{"compound": "monoclinic TiSnSe2Te2", "space_group": "P2/m", "method": "rVV10", "E_f [eV atom⁻¹]": -0.50}
{"compound": "cubic TaTi2", "space_group": "Fd-3m", "method": "DFT (PBEsol)", "E_f [eV atom⁻¹]": 0.20}